Computed values

crystal & system & method & remark & result \\
\hline
sphalerite-structure ZnS(110), one H$_2$S for every top Zn, with one third split into SH plus H & etch step *Zn + *SH + HF(g) → *Zn-F + H2S(g) (HF turning SH into H2S), simulation cell with a 1.22 nm² cross-section parallel to the surface & r²SCAN+rVV10 & the reference surface relaxed to a lower form; the saddle covers only a later part of the step & Zn-F separation at the saddle point (bond formed in the reaction) 1.95 Å; S-H separation at the saddle point (bond formed in the reaction) 1.50 Å; r(F-H) at the TS, bond broken 1.34 Å; r(S-Zn) at the TS, bond broken 2.38 Å; minimum possible magnitude of the TS imaginary frequency 67 cm-1 \\
clean β-Si$_3$N$_4$(0001) surface & C atom (in C8H12Pt; bonded to 3 H and Pt; C-Pt 2.00 Å) of reacted Pt(MeCp)Me3 (split into C9H15Pt (on N and Si) and H (on N)), surface coverage 0.67 nm⁻² & PBEsol ΔSCF on r²SCAN+rVV10 geometries & its lab check passed, but had no case like this; the surface is metastable, as it has a lower form; other products may be lower & C 1s core ionization energy (relative to the vacuum level of the surface with no adsorbate, calibrated using one experimental peak) 290.43 eV \\